{"formula": "orthorhombic CoRh₄Pt₅", "sg": "Pmmm", "xc": "DFT (r2SCAN)", "bulk modulus [GPa]": 252}
{"formula": "tetragonal CaCo₄B₄", "sg": "P4₂/n", "xc": "DFT (r2SCAN)", "field gradient Vzz (Ca) [×10²¹ V/m²]": 5.17, "field gradient's asymmetry (Ca)": 0.04, "quadrupole coupling size (Ca) [MHz]": 5.10, "highest NQR line (Ca) [MHz]": 1.09, "field gradient Vzz (Co) [×10²¹ V/m²]": 1.71, "field gradient's asymmetry (Co)": 0.59}
{"formula": "BaAuP", "sg": "Cmcm", "xc": "r2SCAN+rVV10", "elastic constant (C44) [GPa]": 33.7, "elastic constant (C55) [GPa]": 16.4, "elastic constant (C66) [GPa]": 10.6}
{"formula": "monoclinic ScPd₂Si₃", "sg": "C2/m", "xc": "DFT (r2SCAN)", "absorption of a small sphere in water (400 to 700 nm) [μm²/μm³]": 15, "absorption of a small sphere in water (700 to 1350 nm) [μm²/μm³]": 7.0}